Calculated properties

crystal  case  theory  remark  result
H2* + O* → OH* + H* on Ru(0001) (7.9 O/nm² precoverage)  1.02 nm² cell  RPBE//rev-vdW-DF2  not checked against measurements  ΔE_rxn (species adsorbed separately) -0.17 eV
bare Mo(110)  reaction MoO2Cl2 → MoO2Cl* + Cl* at a full inhibitor layer of (diethylamino)trimethylsilane (bound by SiMe3(NEt2) → C4H10N* + SiC3H9*; 1.3 per nm²), 1.54 nm² cell  r2SCAN+rVV10  not checked against measurements; the inhibitors move aside, over an unknown barrier  ΔE_rxn (separated reactants → adsorbed products) -4.41 eV
amorphous SiO2 surface with an OH density of 4.1 nm⁻²  reaction [C7H18NO2Si]* + Ru(tmm)(CO)3 → [C7H18NO2Si]Ru(tmm)(CO)2* + CO (Ru(tmm)(CO)3 = tricarbonyl(trimethylenemethane)ruthenium) at a full inhibitor layer of (3-aminopropyl)triethoxysilane (bound by APTES + H* → SiC7H18NO2* + C2H6O; 1.4 per nm²), less one molecule per cell,, 1.45 nm² cell  rev-vdW-DF2//r2SCAN+rVV10  not checked against measurements; one patch of a glass that a learned potential made; the slab has a lower form  ΔE_rxn (separated reactants → adsorbed products) 0.56 eV; overall reaction energy, separated reactants to separated products 0.79 eV